[HSE06 + transition-state theory with a kT/h prefactor] missing oxygen atom near the interface of o-HfO2(100) on a-SiO2, 5.8 Å into the orthorhombic HfO2 from interface 1, total charge +1, reaction: H in the O vacancy → the vacancy + H on a nearby anion (remark: one path at one site in one model; not checked against measurements): log₁₀ of the forward reaction rate (s⁻¹) including zero-point energy at 125 °C = -23.8, log₁₀ of the forward reaction rate (s⁻¹) including zero-point energy at 400 °C = -8.6